Tb$_3$ONSe$_2$ [C2/m, #12], oxygen-site vacancy, in the growth regime where the defect forms most readily by r2SCAN with HSE06 band edges (remark: further charges may be stable) → formation energy with Fermi level at valence band top (charge +2) -3.31 eV, formation energy with Fermi level at valence band top (charge +1) -1.64 eV, formation energy with Fermi level at valence band top (charge 0) 0.72 eV
InAl$_7$N$_8$ [Cm, #8], magnesium at the indium position by DFT-HSE06 (remark: further charges may be stable) → transition level above valence band (0/-1) 0.63 eV, transition level below conduction band (0/-1) 3.92 eV
Ba$_2$V$_2$O$_7$ [P$\bar{1}$, #2], (001) face, top layer O, then O and BaO$_2$, from the bulk band edges by DFT-r2SCAN → electron affinity 2.26 eV
Ru$_2$AlSn [Fm$\bar{3}$m, #225], (100) face, top layer 2 Ru, then AlSn and, on the other side, top layer AlSn, then 2 Ru by DFT-r2SCAN → mean surface energy 2.63 J/m², mean tensile surface stress averaged over directions 1.2 N/m
BaSe$_3$ [P$\bar{4}$2$_1$m, #113], iodine at the selenium position, 4e position (0.19, 0.69, 0.48), grown under conditions most conducive to this defect by r2SCAN+rVV10 with HSE06 band edges → formation energy with Fermi level in mid gap 1.52 eV
Sc$_2$Ge$_3$ [Immm, #71], (011) face, top layer a half layer of Ge, then Sc by DFT-r2SCAN → outer atoms move out from slab middle (Ge) -0.61 Å
SnF$_4$ [I4/mmm, #139], gallium at the tin position by DD-RSH-CAM (remark: further charges may be stable) → transition level above valence band (+1/0) 2.23 eV, transition level below conduction band (+1/0) 7.31 eV, transition level above valence band (0/-1) 4.39 eV, transition level below conduction band (0/-1) 5.14 eV
Ag$_2$GeO$_3$ [P2$_1$2$_1$2$_1$, #19], (010) face, top layer Ag, then O and AgGe by DFT-r2SCAN → calculated gap at face 0.43 eV